Calculated properties

HSE06 predicts that a Mn<sub>In</sub> center in orthorhombic InS (#58) (1 in every 16 substituted) has a calculated widest gap near the Fermi level of 1.076 eV, a calculated gap between filled and empty levels of 0.703 eV, a net spin moment of the cell of 4 μB and a largest spin moment on one atom of 4.271 μB. Measurements on undoped InS (β, orthorhombic, Pnnm) find a band gap of 2.07 eV (indirect).
PBEsol+D3(BJ) predicts that the (100) surface of MgZn3O4 (I4/mmm) (4.3 Å film) has an electron affinity of 3.4 eV.
r2SCAN+rVV10 predicts that a neutral W-on-Se antisite (next to 3 W) in TaWSe4 (P-6m2) (24-atom cell) has a mean outward shift of the defect site's first shell of neighbours of -0.198 Å and a largest shift of a host atom of 0.217 Å.
r2SCAN predicts that a sheet of RhBr3 (C2/m) (2 layers) has a calculated band gap of 1.7 eV.
MEAM (force field) gives Co4Cu (R-3m) (remark: without LO-TO splitting) a highest zone-center phonon frequency of 262 cm-1.
PBEsol gives a neutral V<sub>Ga</sub> center in tetragonal GaZn<sub>2</sub>Ir<sub>4</sub>Ti (#123) (simulation box of 32 atoms) a density of states within about 0.4 eV of the Fermi level of 0.392 states/eV per atom.
r2SCAN+rVV10 gives tetragonal Ni<sub>2</sub>Co<sub>4</sub>Ru (#107) a density of states within about 0.4 eV of the Fermi level of 1.000 states/eV per atom, a spin polarisation near the Fermi level of -49.85 % and a largest spin moment on one atom of 1.983 μB.
TASK gives the (110) surface plane of cubic TlHgKTe (#216) (11.3 Å thick film) (remark: doubtful: the cells may differ in a second way, such as a distortion that only some of them made, so their differences needn't come from the stated change) an electron affinity of 1.5 eV.
r2SCAN+D3(BJ) predicts that a neutral F interstitial in Bi3SbSe3Te3 (Cm) (30-atom cell, from the pure elements) has a formation energy of -2.1 eV.
HSE06 gives the (11-20) surface plane of trigonal MnSrTeO<sub>6</sub> (#149) (5.1 Å thick film) an ionization energy of 7.7 eV.
r2SCAN gives hexagonal Cu<sub>3</sub>PtNiSc<sub>3</sub> (#190) a density of 7.321 g/cm³, a mean distance to the nearest neighbour of 2.618 Å, a lattice constant a of 6.552 Å, a lattice constant c of 7.069 Å, a mean distance from Ni to its 9 nearest neighbours of 2.648 Å and a mean distance from Pt to its 9 nearest neighbours of 2.676 Å.
HSE06 gives the (010) surface plane of monoclinic CuAl<sub>2</sub> (#11) (8.4 Å thick film) a work function of 4.3 eV.